First-principles data

| Crystal | System | Functional | Remark | Quadrupole coupling C_Q of ¹⁷O [MHz] |
|---|---|---|---|---|
| InGaZnO4 in the amorphous phase | O atom (bonded to 1 In and 3 Zn; 2.63 Å from the defect) at an O vacancy (charge 0; the missing O was bonded to 1 In and 3 Zn; nearest metals Zn at 1.6 Å, In at 1.7 Å, Zn at 1.8 Å, Zn at 2.8 Å and Zn at 3.3 Å) | LAK on r2SCAN geometries | such values missed their lab check; a learned potential made the glass; includes a lasting rearrangement of the glass; the sign means little, as η is near 1 | 1.42 |